{"formula": "hexagonal Sr2FeCuP2", "sg": "P-6m2", "xc": "LAK", "remark": "not the ground state", "magnetic moment per atom [μB per atom]": 0.50}